Calculated properties

With HSE06, we obtain for a (001) film of NiCuTe (about 12 Å thick (on the ordered crystal's own axes), with Mn for the outermost Cu) a magnetic moment of 0.72 Bohr magnetons per atom.
Calculations on a neutral Sn vacancy (next to 5 S and 1 Se) in a sheet of Sn2PtS5Se (27-atom cell) with r²SCAN (remark: doubtful) yield an electron affinity (EA) of 5.70 eV.
Calculations on Zr2Ru3NiSi2Ge (Amm2) with r²SCAN yield a ΔE$_{f}$ of -0.64 eV atom⁻¹.
Calculations on the (11-20) surface of CaZnGe (P-6m2) (6.3 Å film) with r²SCAN yield an electronic density of states near the Fermi level (within about 0.2 eV) of 0.520 states/eV per atom.
Calculations on MgZrAg intermetallic (P4/nmm, No. 129) with MACE-MPA-0 (machine-learned potential) yield a c$_{44}$ of 47.33 GPa, a Poisson's ratio from the Hill-averaged bulk and shear moduli of 0.309, a polycrystalline longitudinal sound velocity of 4.211 km/s, a polycrystalline transverse sound velocity of 2.214 km/s and a Debye temperature (elastic) of 268.8 K.
Calculations on a 2D sheet of hafnium platinum selenide Hf$_{3}$Pt$_{2}$Se$_{10}$ (C2/m, No. 12) (1L) with HSE06+D3 yield an energy of cleavage of 0.25 J m⁻².
Calculations on Sn substituting for W in ZnWO4 (P2/c) (1 in 4) with r²SCAN+rVV10 yield a calculated maximum bandgap in the neighbourhood of the Fermi energy of 2.661 eV and a calculated energy separation between the highest filled and lowest empty states of 0.322 eV.
Calculations on the neutral oxygen vacancy (VO) (next to 2 Ge and 1 Sn) in ordered Sn$_{0.25}$Ge$_{0.5}$Si$_{0.25}$O$_{2}$ (P2/m, No. 10) (48-atom supercell) with HSE06 yield a calculated maximum bandgap in the neighbourhood of the Fermi energy of 3.697 eV and a calculated energy separation between the highest filled and lowest empty states of 3.697 eV.
Calculations on a neutral silver-on-indium antisite defect (AgIn) in Au$_{8}$Ag$_{3}$In$_{2}$ intermetallic (Cmmm, No. 65) (26-atom supercell) with r²SCAN+D4+SOC yield an electronic density of states near the Fermi level (within about 0.4 eV) of 0.288 states/eV per atom.
Calculations on the (0001) facet of Co$_{3}$PtNi$_{3}$ intermetallic (P6$_{3}$/m, No. 176) (6.1-Å-thick slab) with HSE06 (remark: doubtful: it includes the strain energy of another functional's geometry) yield a surface energy of 1.39 J m⁻².
Calculations on a sheet of Ge2STe (Pmc21) (4 layers) with rSCAN (remark: doubtful) yield an electron affinity (EA) of 3.56 eV.
With PBEsol, we obtain for Ti$_{2}$Rh$_{2}$ZnCu intermetallic (C2/m, No. 12) an electronic density of states near the Fermi level (within about 0.4 eV) of 0.653 states/eV per atom.
With rev-vdW-DF2, we obtain for lead replacing gallium (PbGa) in CoGaSn intermetallic (F$\bar{4}$3m, No. 216) (1 in every 8 substituted) an electronic density of states near the Fermi level (within about 0.4 eV) of 0.740 states/eV per atom.
Calculations on neutral interstitial carbon (C$_{\mathrm{i}}$) in barium aluminum germanide Ba$_{2}$Al$_{7}$Ge (P$\bar{4}$m2, No. 115) (40-atom supercell) with r²SCAN yield an electronic density of states near the Fermi level (within about 0.4 eV) of 0.256 states/eV per atom.
With vdW-DF-cx, we obtain for scandium replacing tungsten (ScW) (site 1 of 2) in niobium tungsten molybdenum telluride NbW$_{2}$MoTe$_{8}$ (P3m1, No. 156) (1 in every 6 substituted) an electronic density of states near the Fermi level (within about 0.4 eV) of 0.459 states/eV per atom.
With optPBE-vdW, we obtain for the (10-11) surface of Ir3Sn4 (R-3m) (10.7 Å film) (remark: doubtful: it includes the strain energy of another functional's geometry) a surface energy of 1.05 J m⁻².